Simulation summary

Formula & System & Functional & Remark & Result \\
\hline
gaseous IrO2F2⁺ & singlet, cation of: difluorodioxoiridium & ωB97X-D3(BJ) & - & charge on the Ir atom from Hirshfeld population analysis (HPA) 1.11 e; per-atom O Hirshfeld charge 0.00 e; per-atom F Hirshfeld charge -0.06 e \\
TiN (100), bare & MoO2Cl2 adsorbed on a full inhibitor layer of butylphosphonic acid (bound by BuPO3H2 → PC4H10O3* + ½ H2; 5.6 per nm²), less one molecule per cell,, 1.78 nm² supercell, gas pressure 10 Pa & transition-state theory on rev-vdW-DF2//r2SCAN+rVV10 & not checked against measurements; the adsorbed precursor is ionized, so this holds only at about one per cell; with estimated vibrations & log10 of the equilibrium site occupancy (fraction of sites) by the intact molecule at 400 °C, neglecting reactions -9.0 \\
S-covered Cu(110) at a coverage of 5.6 S atoms/nm², starting from the clean surface & 0.72 nm² slab cell & RPBE//r2SCAN+rVV10 & r2SCAN+rVV10 missed its lab check on level shifts & E_vac − EF 4.93 eV; Φ(modified) − Φ(unmodified) 0.63 eV \\
gaseous Mo(OH)4 & - & ωB97M(2)//PBE0-D3(BJ) & - & open-shell broken-symmetry singlet energy relative to the triplet 23.5 kJ/mol \\
a 3-atom Au cluster on monolayer WS2 & lowest form found, unreacted with the surface & r2SCAN+rVV10 & this method missed its lab check & energy gain per atom on clustering of isolated adatoms (positive if clustering is favourable) 1.06 eV; energy cost of splitting off one atom as an isolated adatom 1.15 eV; formation energy per metal atom (reference: bulk metal) 1.80 eV; Eb = (E_slab + n E_atom − E_cluster/slab)/n 2.02 eV \\
amorphous In-Ga-Zn oxide (In:Ga:Zn = 1:4:1) & hydroxyl's O at interstitial H (charge -1; with two electrons trapped on metals) & r²SCAN & such values missed their lab check; a learned potential made the glass; some sites may ionize in a larger cell; some sites include a lasting rearrangement of the glass; most sites are probably less stable than at charge +1 & mean abs(C_Q) of ¹⁷O over 8 sites 5.98 MHz; lower end of the range of ¹⁷O C_Q magnitudes across 8 sites 4.54 MHz; maximum magnitude of the ¹⁷O quadrupolar coupling constant C_Q over 8 sites 7.61 MHz; ¹⁷O NQCC (C_Q) magnitude scatter (1σ, N = 8 sites) 1.11 MHz \\
β-Si₃N₄ & oxygen atom occupying a nitrogen lattice site next to a nitrogen vacancy, charge -1, spin 1/2, on the N site with 3 Si at a mean 1.73 Å and the N site with 3 Si at a mean 1.74 Å, about Cs symmetry, nucleus: O with 2 Si at 1.64 to 1.65 Å, part of the defect, 2.77 Å from the atom with the most spin & r2SCAN on HSE06 geometries & in a test radical the isotropic part was over 25% off the all-electron value & ¹⁷O hyperfine coupling (Axx + Ayy + Azz)/3 -25.4 MHz; A_dip(¹⁷O) (A∥ = A_iso + 2A_dip) -2.24 MHz \\
a-SrTiO₃ & reaction Sr-O + H2O → Sr-OH + H-O of one molecule with one Sr-O bond, one representative site: d(Sr–O) = 2.59 Å, attacked Sr neighbors 7 O, leaving O neighbors 1 Ti + 3 Sr, ∠Sr–O–X = 106°, 110°, 118° from this bond & transition-state theory on r2SCAN+rVV10 & not checked against measurements; a learned potential made the glass; other bonds change too; may be several orders of magnitude too high; the search is unsure in glasses with a metal; the attacked bond doesn't fully break; no tunnelling or back reaction & base-10 logarithm of the unimolecular rate constant in s⁻¹ for reaction of the pre-reactive complex at 25 °C 8.3; common logarithm of the rate per bond in s⁻¹ at sorption equilibrium with 1 bar of gas at 25 °C 3.5 \\
an isolated pair of neutral Li and Se atoms & lowest electronic state found, relative to the separate atoms & scalar-relativistic LDA & not checked against measurements & interatomic potential at 0.8 Å 51.10 eV; interatomic potential at 0.9 Å 32.96 eV; interatomic potential at 1 Å 21.91 eV; interatomic potential at 1.1 Å 14.50 eV; interatomic potential at 1.2 Å 9.203 eV; interatomic potential at 1.3 Å 5.386 eV \\
a (001) superlattice of perovskite SrTiO3 and BaZrO3 & 3 and 1 cation planes in turn, stress-free, space group Pc, pseudocubic axes a ≤ b, single domain at 0 K and fixed strain & r2SCAN+rVV10 with PBEsol's Born charges and ε∞ & this method missed its lab check; the cell is polar, so this may be a frozen ferroelectric's response; omits the quantum motion that keeps real SrTiO3 non-polar & secant permittivity along the layer normal between ±1 MV/cm 80.3; polarization induced by 1 MV/cm (normal to the layers, in the stiffer sense) 6.48 μC/cm²; energy density stored at 1 MV/cm (normal to the layers, in the stiffer sense) 3.12 J/cm³; polarization induced by 1 MV/cm (normal to the layers, in the softer sense) 7.57 μC/cm²; energy density stored at 1 MV/cm (normal to the layers, in the softer sense) 3.81 J/cm³ \\
hydroxylated m-HfO₂(-111) with terminal and bridging OH coverages of 2.3 and 2.3 nm⁻² & Si atom (bonded to 3 O and C, and to O of the surface) of intact adsorbed SiPh(OMe)3, adsorbed at a surface density of 0.76 × 10¹⁴ per cm² & PBEsol ΔSCF on r2SCAN+rVV10 geometries & its lab check passed, but had no case like this & Si 2p3/2 core ionization energy (relative to the vacuum level of the surface with no adsorbate, calibrated using one experimental peak) 107.00 eV \\
the reaction CH3CH* → CH3C* + H* on Ni-terminated δ-Ni2Si(100) (axes b < a < c) & - & r2SCAN+rVV10//rev-vdW-DF2 & the same calculation in rev-vdW-DF2 missed its lab check & activation energy from the adsorbed reactant 0.73 eV \\